Computed values

Task: estimate the scalar-relativistic r²SCAN result for a pair of neutral Tc and Ba atoms in vacuum (lowest state found, impact parameter b = 0, vs. Ecm) (remark: not checked against measurements).
Answer: apsis of the collision at 300 eV 0.973 Å, apsis of the collision at 1000 eV 0.715 Å and apsis of the collision at 3000 eV 0.516 Å

Task: estimate the r²SCAN+rVV10 result for rock salt ZnO with Sc on 4.17% of the cation sites and compensating vacancies on 2.08% of the cation sites (stress-free, one quasi-random Zn45Sc2O48 cell) (remark: this method missed its lab check).
Answer: E − Ewz 98.9 meV per formula unit

Q: What does ωB97M(2)//PBE0-D3(BJ) give for the gas-phase reaction CH3NNH → CH3 + NHN?
A: The molar reaction enthalpy at 298 K is 219.1 kJ mol⁻¹.

Task: estimate the rev-vdW-DF2 result for H2 on Al/Sc-terminated Al3Sc(111) with 13.8 preadsorbed Al atoms/nm² (A = 1.16 nm²) (remark: this method missed its lab check on clean surfaces; it binds differently on the clean surface).
Answer: ΔE_ads relative to the clean surface (positive = weaker adsorption) 0.23 eV

Task: estimate the LAK + Landauer transport result for the CsCl-type RuAl(110) / Si-terminated fluorite CoSi2(111) junction (listed from the bottom up, strained by up to 2.1%, each crystal's close-packed rows turned from the last one's by 9°) (remark: the same calculation in r2SCAN missed its lab check on sharp joins of pure metals; an idealized interface).
Answer: resistance-area product 1.89 fΩ m², average interface reflection coefficient for electrons coming from the RuAl below 74.5 %, mean electron reflection probability, upper CoSi2 side 56.8 % and Landauer conductance divided by cross-sectional area 0.3483 ×10¹⁵ S/m²

Q: What does scalar-relativistic LDA give for an isolated pair of neutral N and Ru atoms (lowest electronic state found, relative to the separate atoms) (remark: not checked against measurements)?
A: The energy relative to the separated atoms at R = 1 Å is 24.55 eV, the energy relative to the separated atoms at R = 1.1 Å is 9.468 eV, the energy relative to the separated atoms at R = 1.2 Å is 0.870 eV, the energy relative to the separated atoms at R = 1.3 Å is -3.902 eV and the energy relative to the separated atoms at R = 1.4 Å is -6.313 eV.

Q: What does DFT-r2SCAN give for F_{i} in Mo (Im-3m) (lowest-energy site, F coordinated by 4 Mo)?
A: The QTAIM atomic charge q(F) is -0.82 e and the fluorine atomic volume V from Bader partitioning is 7.3 Å3.

Task: estimate the r²SCAN+rVV10 result for a freestanding (010)-oriented Hf0.5Zr0.5O2 thin film 6 cation layers thick, cut from the ferroelectric orthorhombic Pca2_1 phase (1:1 replacement of O with NH on both faces, 1 per face per 27 Å² cell, Hf and Zr occupying alternate planes, polar along c) (remark: not checked against measurements; sensitive to the arrangement of H).
Answer: percentage change from bulk in the separation of cation layers 1 and 2 (labelled from the surface whose vacuum level is higher) 7.8 %, percentage change from bulk in the separation of cation layers 2 and 3 (labelled from the surface whose vacuum level is higher) -0.3 %, percentage change from bulk in the separation of cation layers 3 and 4 (labelled from the surface whose vacuum level is higher) 0.2 %, percentage change from bulk in the separation of cation layers 4 and 5 (labelled from the surface whose vacuum level is higher) -0.3 % and percentage change from bulk in the separation of cation layers 5 and 6 (labelled from the surface whose vacuum level is higher) 8.0 %

Task: estimate the PBEsol ΔSCF on r²SCAN geometries result for P_{Al} in wurtzite AlN (P6_3mc) (charge 0, atom: P with 3 N at 1.78 Å, part of the defect) (remark: such values missed their lab check, which had only other elements).
Answer: ΔEB(P 2p) relative to P_Al (q = +2) -3.08 eV

Task: estimate the HSE06 on r²SCAN geometries result for an O atom (bonded to 1 Ga and 3 Zn; 3.02 Å from the defect) at interstitial H (charge -1; as a hydroxyl; nearest metals Ga at 2.4 Å, Zn at 2.5 Å, Ga at 2.5 Å, Zn at 2.7 Å and Zn at 2.8 Å) in non-crystalline InGaZnO4 formed by cooling at 3 kelvin per picosecond (remark: such values missed their lab check; a learned potential made the glass; it may ionize in a larger cell; metals trap two of the electrons, and in HSE06 such forms are almost never as stable as charge +1; includes a lasting rearrangement of the glass).
Answer: ¹⁷O QCC (C_Q) -1.83 MHz

Q: What does r²SCAN+rVV10 give for Ce-doped monoclinic ZrO2 (P21/c) with 12.5% of cation sites substituted (Zr28Ce4O64 SQS supercell, one configuration, matched to the polar phase's (001) plane at +2% biaxial strain, own lowest-energy orientation)?
A: The theoretical density is 5.923 g/cm³ and the effective polar phonon frequency is 329 cm⁻¹.

Q: What does HSE06 on r²SCAN geometries (VASP) give for Se_Si at a triple Shockley stacking fault (3SSF) of type (5,3) on (0001) in SiC (P6_3mc) (polytype 4H, Zhdanov numbers along the outward normal of the Si face, net charge 0) (remark: not checked against measurements; a lower structure may be missing)?
A: The segregation energy at the site closest to the fault plane (relative to the bulk cubic site, negative if bound) is 0.030 eV and the ΔE_seg (most stable site near the fault vs. bulk cubic site, < 0 if bound) is -0.040 eV.

Q: What does RPBE//rev-vdW-DF2 give for CHNH2(ads) → CHNH(ads) + H(ads) on Al-terminated Al3Ta(110) (remark: not checked against measurements)?
A: The energy change of the surface reaction, each species adsorbed on its own is 0.01 eV.

Q: What does DFT-PBEsol give for a single Cu adatom on bare Si(100), with buckled dimers (p(2×2)) (unreacted with the surface) (remark: the same calculation in r2SCAN+rVV10 missed its lab check)?
A: The energy gain on adsorption of an isolated atom, E(slab) + E(free atom) − E(adatom/slab) is 3.31 eV.

Q: What does DD-RSH-CAM give for Ti_{W} in 2H-WS2 (P6_3/mmc) (remark: this method missed its lab check)?
A: The maximum stable charge state is 0.00 e and the minimum stable charge state is -2 e.

Q: What does r²SCAN+rVV10 give for a shorted capacitor of wurtzite AlN (0001) between Ti-ended TiN(111) electrodes (8 cation planes thick, rock-salt TiN strained to fit the film, abrupt single-domain model, planes counted from the interface that the polarization points away from) (remark: not checked against measurements)?
A: The out-of-plane polar cation–anion displacement δz in cation plane 7 is 0.59 Å and the out-of-plane polar cation–anion displacement δz in cation plane 8 is 0.63 Å.

Task: estimate the r²SCAN+rVV10 result for the removal of one surface atom as Ru(g) on H-adsorbed RuAl(110) (θ = 1.0 H/nm², initially adsorbate-free surface) (cell area 1.00 nm²) (remark: not checked against measurements; an upper bound; r2SCAN+rVV10's magnetism here may be an artefact).
Answer: removal energy at the easiest site found, with any ligands taken from the surface 7.26 eV

Q: What does LC-ωPBE-D3(BJ)/SMD//B3LYP-D4 give for the Si(NH2)2F-NHSiH3 + H3O⁺ acid hydrolysis reaction in water (Si–N cleavage, silicon nitride cluster model) (6 additional explicit H₂O, etchant at 1 mol L⁻¹, associative reaction path) (remark: this method missed its lab check; probably overstates the barrier, as another protonated group would leave first; ωB97M-V's Si-N barriers are far below those from measured etch rates)?
A: The ΔG‡(25 °C, largest rise from reactants or any earlier minimum) is 26.3 kJ mol⁻¹ and the common logarithm of the transition-state theory (TST) rate per bond per second in 1 molar etchant at 25 °C is 8.2.

Q: What does rev-vdW-DF2 give for CH3CCH3* → CH3CCH2* + H* on N/Ti-terminated TiN(100)?
A: The C–H distance in the transition state, breaking bond is 1.72 Å, the abs(ν_imag) at the TS, rigid slab is 820 cm⁻¹, the net adsorbate charge at the transition state from Bader analysis is -0.82 e and the ΔZPE‡ (forward) is -0.22 eV.

Q: What does PBEsol ΔSCF on r²SCAN+rVV10 geometries give for a Zn atom (bonded to 2 Cl, and to 2 O of the surface) of intact adsorbed ZnCl2 on OH-terminated α-cristobalite SiO2(101) bearing 4.9 single Si–OH groups per square nanometer (adsorbed at a surface density of 0.61 × 10¹⁴ per cm²) (remark: its lab check passed, but had no case like this; its calibration, in a metal, may not carry over)?
A: The Zn 2p3/2 BE (vs. E_vac of the adsorbate-free surface, one-point calibration to experiment) is 1028.19 eV.

Task: estimate the ωB97X-D3(BJ) result for the transition state of the gas-phase reaction Ru(C2H5)Cp(CO) + C6H5OH → RuH(OC6H5)(C2H5)Cp(CO) (singlet path; second reactant: a molecular model of a phenolic hydroxyl; surface modeled: an oxidised carbon mask, or a resist).
Answer: r_H–O (breaking bond) 1.46 Å, H-O Mayer bond order (breaking bond) 0.24, forming Ru–H bond length 1.59 Å, Mayer bond order of the forming Ru-H bond 0.63, forming Ru–O bond length 2.14 Å and Mayer bond order of the forming Ru-O bond 0.45

Task: estimate the DD-PBE0 result for one added water molecule (whole or as two hydroxyls) in amorphous Ga-Zn oxide (Ga:Zn = 1:1) (at a site beside a void where it rests at charge 0 as two hydroxyls, with O bonded to Ga at 1.85 Å, Zn at 1.99 Å, Zn at 2.49 Å, and O bonded to Ga at 1.98 Å, Zn at 2.01 Å, Zn at 2.09 Å) (remark: a learned potential made the glass; not checked against measurements, and a related check on crystals missed; one site in one model; includes a lasting rearrangement of the glass).
Answer: energy difference ΔE (two hydroxyls minus intact molecule) -0.31 eV

Q: What does r²SCAN with semicore states give for an O atom (bonded to 2 In and 1 Ga at 1.81 to 2.19 Å) in In-Ga-O in the amorphous phase (In:Ga at. ratio 3:1) (quenched, defect-free, sample ID 2) (remark: such values missed their lab check; a learned potential made the glass)?
A: The ¹⁷O QCC (C_Q) is 5.38 MHz.

Task: estimate the DD-r²SCAN result for interstitial C in monoclinic HfO2 (P21/c) (net spin 1 μB at charge -1 and 0 μB at charge -2, in a metastable form at charge -1) (remark: one charge is never the lowest (negative U); such barriers missed their lab check, and real ones can be far lower).
Answer: classical electron-capture energy barrier from the crossing of the configuration-coordinate curves, initial charge -1 0.53 eV and Marcus-theory energy barrier to electron capture, initial charge -1 0.47 eV